Computed values

ordered K0.5Na0.5BrF4 (I422, no. 97), neutral interstitial Br, 24-atom supercell, referenced to the pure elements by MACE-MPA-0+D3(BJ) (machine-learned potential) => defect formation enthalpy ΔH_f 0.67 eV
ordered In0.5Al0.5As0.5Sb0.5 (R3m, no. 160), neutral In vacancy, 28-atom supercell, referenced to the pure elements by PBEsol => defect formation enthalpy ΔH_f 3.29 eV
ordered Mg0.25Cd0.5Zn0.25O (Pm, no. 6), neutral antisite Zn on the Cd sublattice (site 2 of 2), 32-atom supercell, referenced to the pure elements by PET-OMAD-S (machine-learned potential) => defect formation enthalpy ΔH_f -0.83 eV
ordered Hf0.5Ti0.5Si (Pmc2_1, no. 26), neutral H in an interstitial position, 32-atom supercell, referenced to the pure elements by PET-OMat-S (machine-learned potential) => defect formation enthalpy ΔH_f 0.19 eV
carbon (C) (R-3m, no. 166), neutral vacancy (site 2 of 2), 36-atom supercell, referenced to the pure elements by optB86b-vdW (remark: doubtful: it includes the strain energy of another functional's geometry) => defect formation enthalpy ΔH_f 7.83 eV
ordered In0.25Ga0.75As0.5Sb0.5 (Amm2, no. 38), neutral Ga vacancy (site 1 of 2), 32-atom supercell, referenced to the pure elements by PBE => defect formation enthalpy ΔH_f 2.42 eV
hafnium molybdenum nitride (HfMoN2) (P-6m2, no. 187), neutral N vacancy, 36-atom supercell, referenced to the pure elements by PBE => defect formation enthalpy ΔH_f 0.44 eV
ordered SnSi1.5Ge0.5C2 (Cm, no. 8), neutral antisite Ge on the Sn sublattice (next to 3 C and 1 Ge), 30-atom supercell, referenced to the pure elements by PET-MAD-S 1.6 (machine-learned potential) => defect formation enthalpy ΔH_f -0.32 eV
ordered Sn0.25Si0.25Ge0.5 (P-4m2, no. 115), neutral Si vacancy, 32-atom supercell, referenced to the pure elements by PET-MAD-S 1.6 (machine-learned potential) => defect formation enthalpy ΔH_f 2.26 eV
ZrTe2 (P-3m1), neutral Te vacancy, under -0.75% of biaxial strain in the (0001) plane, 27-atom cell, Zr-rich by PBE+D3(BJ) => defect formation enthalpy ΔH_f 1.54 eV
Mo-Pt-Al compound Mo6PtAl (Pm-3, no. 200), neutral Mo vacancy, 32-atom supercell, referenced to the pure elements by LAK (remark: doubtful: it includes the strain energy of another functional's geometry) => defect formation enthalpy ΔH_f 2.56 eV
Ge4SnSiN8 (P1), neutral N vacancy (site 2 of 8), 28-atom cell, from the pure elements by SevenNet-l3i5+D3(BJ) (machine-learned potential) => defect formation enthalpy ΔH_f 2.12 eV
α-trisilicon tetranitride (P31c, no. 159), neutral interstitial Si, 28-atom simulation cell, Si-rich chemical potentials by LAK (remark: doubtful: it includes the strain energy of another functional's geometry) => defect formation enthalpy ΔH_f 6.92 eV
ordered In0.4Ga0.2Al0.4P (Cm, no. 8), neutral In vacancy (site 2 of 2), 30-atom supercell, referenced to the pure elements by PBEsol => defect formation enthalpy ΔH_f 4.25 eV
Hf3Si3N8 (R3, no. 146), neutral N vacancy (next to 2 Si), 28-atom supercell, referenced to the pure elements by r2SCAN (remark: doubtful: it includes the strain energy of another functional's geometry) => defect formation enthalpy ΔH_f 4.09 eV
beryllium zinc selenide (BeZnSe2) (R3m, no. 160), neutral H in an interstitial position, 28-atom supercell, referenced to the pure elements by PBEsol => defect formation enthalpy ΔH_f 1.96 eV